First-principles data

| Crystal | Symmetry | Case | Theory | Remark | Result |
|---|---|---|---|---|---|
| magnesium metagermanate (MgGeO3) | #12 | (001)-oriented surface, 17.2 Å slab | r2SCAN meta-GGA | doubtful: it includes the strain energy of another functional's geometry | surface energy 1.46 J/m2 |
| elemental silicon (Si) | - | (111)-oriented surface, 15.8 Å slab, dangling bonds saturated with H | DFT (PBEsol) | - | ionization potential (IP) 4.67 eV |
| Ni2Sc2Sn | #127 | - | DFT-LDA | - | mean density of states in a window of roughly ±0.2 eV centred on E_F 0.669 states/eV per atom |
| Ge5Si(100) | #44 | 4.0 Å slab, dangling bonds saturated with H | DFT (PBE) | - | calculated E_g 1.95 eV |
| N3NbZr2 | #71 | - | PET-OMat-S (machine-learned potential) | - | cell volume per atom 11.7 A^3/atom |
| ClKO3 phase II(11-20) | #160 | 14.3 Å slab | DFT (PBEsol) | - | E_vac − E_CBM 1.25 eV |
| ordered ZrTa0.5Nb0.5N2 | #25 | hafnium replacing niobium, 1 out of 4 | r2SCAN meta-GGA | - | length of lattice vector a 3.077 angstrom; unit-cell parameter b 5.521 angstrom; c-axis lattice parameter 5.349 angstrom; average of the 6 shortest interatomic distances from the doping site 2.235 angstrom; relative variation of the volume per atom 0.521 % |
| IrMn3 | - | (0001)-cut slab, t ≈ 8 Å, outermost Mn atoms replaced with Al | DFT (PBE) | - | vacuum work function 4.62 eV |